PET-OMAD-S (machine-learned potential) run on monoclinic Ge2HfSi3N8 (space group Pm) finished: incompressibility = 163 GPa